Task: estimate the SevenNet-l3i5 (machine-learned potential) result for NaLi2CuO2 in I4mm (+1.5% biaxial strain in the (001) plane).
Answer: average volume per atom 12 Å3/atom

Q: What does PET-MAD-S 1.6 (machine-learned potential) give for Pt6InBi in P4/mmm (remark: without LO-TO splitting)?
A: The ω_max(Γ) is 169 cm⁻¹.

Task: estimate the r²SCAN result for Nb3Ru2Al7 in Fmmm.
Answer: electronic DOS in a window of about ±0.4 eV centered on the Fermi energy 0.650 states/eV per atom

Q: What does GFN1-xTB (tight binding) give for δ-titanium mononitride (-0.75% uniaxial strain along [110])?
A: The lowest Γ-point phonon frequency excluding acoustic modes (imaginary reported as negative) is 283.0 cm⁻¹.